First-principles data

Compound	Theory	Remark	ΔH of reaction at 298 K [kJ/mol]
the gas-phase silylation NbI5 + SiHCl3 → Nb(SiCl3)I4 + HI	PW6B95-D3(BJ)//ωB97X-D3(BJ)	not checked against measurements	79.2